| Formula | Space group | System | measured | Theory | Remark | Result |
|---|---|---|---|---|---|---|
| Zn5HgSe6 | P1 | - | - | PET-OMAD-S (machine-learned potential) | - | formation energy -0.46 eV per atom |
| TiTa2VS8 | P2/m, no. 10 | - | - | BEEF-vdW | - | formation energy -1.11 eV per atom |
| RbIrSbO6 | P312 | - | - | r²SCAN | - | volume 16.9 Å³ per atom |
| Mn5Al | Cmmm | - | - | LDA | - | net magnetic moment 0.54 μB per atom |
| Pu2SOF2 | P-4m2, no. 115 | - | - | rev-vdW-DF2+U+SOC | - | net magnetic moment 1.54 μB per atom |
| NbSeS | R-3m, no. 166 | - | - | rev-vdW-DF2 | - | volume 20.6 Å³ per atom |
| Pd12CoSn3 | P4/mmm, no. 123 | - | - | optPBE-vdW | - | computed band gap 0.00 eV |
| Fe2Ni12GaSn | I4/mmm | - | - | r²SCAN | - | net magnetic moment 0.77 μB per atom |
| Mg2P2O7 | P21/c, no. 14 | - | Mg2P2O7 (monoclinic, P21/c): density 3.058 g/cm³ | r²SCAN | - | density 3.208 g/cm³; mean distance to the nearest neighbour 1.617 Å; lattice constant a 4.503 Å; lattice constant b 9.915 Å; lattice constant c 5.207 Å; β of the conventional cell 97.74 ° |
| Sr2ZrPt3Sb4 | P-4m2, no. 115 | - | - | r²SCAN | - | volume 24.4 Å³ per atom |
| Hf3SiC | Cmcm, no. 63 | biaxial ε_∥ = -0.8%, (001) plane | - | r²SCAN | - | lattice constant a 3.392 Å; lattice constant b 10.95 Å; lattice constant c 8.708 Å; density 11.82 g/cm³; mean distance to the nearest neighbour 2.355 Å; shortest distance from Hf to its first shell of neighbours 2.260 Å |
| MnFe3Ni3 | R3m | - | - | r²SCAN | doubtful | formation energy 0.07 eV per atom |
| Ga4NP2As | Cm | -1.5% uniaxial strain along [001] | - | r²SCAN | - | lattice constant a 12.35 Å; lattice constant b 3.754 Å; lattice constant c 6.370 Å; density 4.921 g/cm³; mean distance to the nearest neighbour 2.170 Å; shortest distance from N to its first shell of neighbours 1.974 Å |
| Li2Ta2SeO3 | P3m1, no. 156 | - | - | MACE-MPA-0 (machine-learned potential) | without LO-TO splitting | highest zone-center phonon frequency 541 cm⁻¹ |
| HfSnO4 | P-3m1, no. 164 | - | - | r²SCAN | doubtful: the smearing may have much effect on the result | hole mass (harmonic mean over directions) 2.859 m_e |
| HfNb3C3Si | R3m | - | - | mBEEF | - | density of states within about 0.2 eV of the Fermi level 0.444 states/eV per atom |
| Cs2PbF2Br2Cl2 | Fmmm, no. 69 | - | - | LC-ωPBE | - | computed smallest direct gap 7.771 eV |
| W3Se2Te4 | P3m1, no. 156 | uniaxial [1-100] strain of +0.8% | - | r2SCAN+rVV10 | - | mean transverse strain -0.147 % |
| MnPt5Zn4 | P4/mmm, no. 123 | - | - | HSE06 | - | computed band gap 0.00 eV |
| NiRu4 | I4/mmm, no. 139 | - | - | PBEsol | - | formation energy 0.13 eV per atom |
| La4Ga3FeO12 | P-1 | - | - | r2SCAN+rVV10 | - | volume 11.8 Å³ per atom |
| Cr2Ga2Se5 | P-3m1, no. 164 | - | - | BEEF-vdW | - | net magnetic moment 0.88 μB per atom |
| MoAgCl6 | R-3, no. 148 | uniaxial [1-100] strain of -1% | - | PBEsol | - | net magnetic moment 0.12 μB per atom |
| CaSn2S3 | P-3m1, no. 164 | - | - | PBEsol | - | formation energy -1.02 eV per atom |